At the HSEsol level, BeMgSiC₂ [P3m1, trigonal] shows a magnetization M of 0.00 Bohr magnetons per atom. According to DFT (r2SCAN), Be₂Cu₂ZrSi [Cmmm, orthorhombic] has an enthalpy of formation of -0.35 eV/atom. According to DFT (r2SCAN), NiLa₃O₆ [P2/m, monoclinic] has an enthalpy of formation of -3.03 eV/atom. At the DFT (r2SCAN) level, Mo₃S₄ [P6₃/m, hexagonal] (spin-paired calculation) shows an enthalpy of formation of -0.73 eV/atom. At the r2SCAN+rVV10 level, Nb₄O₉I₂ [C2/m, monoclinic] shows an atomic volume of 16.8 Å³ per atom. According to DD-r2SCANH with spin-orbit coupling, RbMg8Se8Br [Amm2] has a calculated VBM–CBM gap of 4.57 eV. According to r2SCAN+U, Nb₃Fe₄KO₁₂ [P1, triclinic] has a density of 4.72 g/cm3. According to DFT (r2SCAN), GaPtLa [Pnma, orthorhombic] has an atomic volume of 21.6 Å³ per atom.